Computed values

crystal & system & method & remark & lowest unoccupied level of the slab (after the step, with any gaseous product gone, relative to vacuum) [eV] \\
\hline
amorphous SiO2 with 4.1 OH per nm² & reaction O-SiMe2Cl* + H2O → O-SiMe2(OH)* + HCl (co-reactant's ligand exchange; following O-H* + SiMe2Cl2 → O-SiMe2Cl* + HCl; the grafted Si is bonded to one O of the surface), 1.45 nm² cell & HSE06-D3(BJ)//r²SCAN+rVV10 & one patch of a glass that a learned potential made & -1.45 \\